r2SCAN+rVV10 run on Bi2 Fe1 Mo1 O7 (Cc) finished: formation energy from the elements = -1.68 eV atom⁻¹
r2SCAN+rVV10 run on Cu2Zn3S4 (P3m1), no spin finished: formation energy from the elements = -0.70 eV atom⁻¹
r2SCAN run on O1 Os1 Si1 Th1 (P4/nmm) finished: formation energy from the elements = -1.93 eV atom⁻¹
r2SCAN+U run on Ti2GeO5 (P21/c) finished: formation energy from the elements = -2.80 eV atom⁻¹